First-principles data

compound & system & method & remark & C_Q (e²qQ/h) of ¹⁷O [MHz] \\
\hline
amorphous-phase InGaZnO4 & O atom (bonded to 1 Ga and 2 Zn; 2.99 Å from the defect) at an O vacancy with one H 2.1 Å away (charge -1; as H on metal; the missing O was bonded to 1 Ga and 2 Zn; the metals nearest to the vacant site are Zn at 1.4 Å, Ga at 1.6 Å, Zn at 2.8 Å, Zn at 3.4 Å and Zn at 3.6 Å) & HSE06 on r²SCAN geometries & such values missed their lab check; a learned potential made the glass; metals trap two of the electrons, and in HSE06 such forms are almost never as stable as charge +1 & 4.31 \\